{"formula": "tetragonal TlCu₆S₄", "sg": "#139", "case": "(105) facet, outermost layer Cu, subsurface Cu, Cu and S", "xc": "DFT-r2SCAN", "direction-averaged surface stress (tensile positive) [N/m]": 0.0}
{"formula": "zincblende gallium(III) arsenide", "case": "interstitial zirconium (Zrᵢ) diffusion, +2 charge state, unpaired electrons: 2", "xc": "RPA+ on r2SCAN's orbitals", "remark": "The search reached its limit of time before it had tried every likely hop, so a lower path is likelier than usual; If the spin changes on the way, to 0 unpaired electrons, the barrier in r2SCAN could be as low as 1.20 eV; If the spin changes on the way, to 0 unpaired electrons, the barrier in HSE06 could be as low as 1.32 eV", "ΔEm for three-dimensional migration [eV]": 1.90}
{"formula": "hexagonal La₃ZnAlS₇", "sg": "#173", "case": "point defect Cr_Zn", "xc": "r2SCAN with HSE06 band edges", "remark": "further charges may be stable", "(−/+) thermodynamic transition level above the valence band edge [eV]": 2.16, "(−/+) thermodynamic transition level below the conduction band edge [eV]": 1.15, "(2−/−) thermodynamic transition level above the valence band edge [eV]": 3.03, "(2−/−) thermodynamic transition level below the conduction band edge [eV]": 0.28}
{"formula": "rutile germanium oxide", "case": "V_Ge migration, -4 charge state", "xc": "DFT-HSE06", "remark": "not checked against measurements", "hopping barrier ΔEm for the shortest site-to-site jump (2.87 Å) [eV]": 2.06}
{"formula": "monoclinic AgGaSeS", "sg": "#9", "case": "(010) facet, outermost layer S, subsurface Ga, from the bulk band edges", "xc": "DFT-HSE06", "electron affinity χ [eV]": 4.47}
{"formula": "alpha-TeO2", "sg": "P41212", "case": "interstitial O, in the growth that favours it most", "xc": "r2SCAN with HSE06 band edges", "remark": "further charges may be stable", "formation energy (charge 0, Fermi level at VBM) [eV]": 2.25, "formation energy (charge -2, Fermi level at VBM) [eV]": 5.63}
{"formula": "Fe6Ge5", "sg": "C2/m", "case": "(021) surface, ending in Ge (out of 3 Ge) over 2 Ge (out of 3 Ge) and 2 Fe", "xc": "DFT-r2SCAN", "work function [eV]": 4.80}
{"formula": "CuCd2GaSe4", "sg": "I-42m", "case": "(110) surface, ending in Cd2Se2 over CuGaSe2, from the bulk band edges", "xc": "r2SCAN+rVV10", "E_vac − E_VBM [eV]": 5.34}